C3Mg2 in C2/m; HSEsol; median photon energy of the optical transitions 5.075 eV
BaCaMg4Sb4 in Cmmm, periodic 1/1 multilayer; r2SCAN+D3(BJ); median photon energy of the optical transitions 3.347 eV
lithium niobate-type GeO3Zn; PBEsol+D3; median photon energy of the optical transitions 9.030 eV
AlSb in P4_2/mnm; DFT (LDA); median photon energy of the optical transitions 3.379 eV
F8K2LaLu in P4/mmm, periodic 2/2 multilayer; DFT (PBEsol); median photon energy of the optical transitions 12.39 eV
GeSe4Sn in I-4, periodic 3/3 multilayer; GW (G₀W₀@r2SCAN); median photon energy of the optical transitions 5.822 eV
La4S3Se3 in Pm, periodic 1/1 multilayer; GW (G₀W₀@r2SCAN); median photon energy of the optical transitions 5.867 eV
TiGeO4 in Cmmm, 1 + 1 superlattice; DFT (r2SCAN); median photon energy of the optical transitions 7.135 eV
F2MgP2Sr2Zn in P-4m2, periodic 1/1 multilayer; DFT (PBEsol); median photon energy of the optical transitions 4.466 eV
ZnCdC2N4 in R-3m, 1 + 1 superlattice; r2SCAN+D3(BJ); median photon energy of the optical transitions 7.432 eV
PbSSe in P2/m, periodic 1/1 multilayer; GW (G₀W₀@HSE06); median photon energy of the optical transitions 4.618 eV
K6OS2 in P-3m1; DFT (r2SCAN); median photon energy of the optical transitions 6.537 eV